1. orthorhombic Rb2CdO2 (Pbcn): r²SCAN magnetic moment per atom 0.00 μ_B/atom
2. tetragonal BaReOsP2 (I-4m2): r²SCAN magnetic moment per atom 0.00 μ_B/atom
3. rhombohedral CaY3H11 (R3m): r²SCAN magnetic moment per atom 0.00 μ_B/atom
4. cubic Zr6Ir7Ga16 (Fm-3m): r²SCAN magnetic moment per atom 0.00 μ_B/atom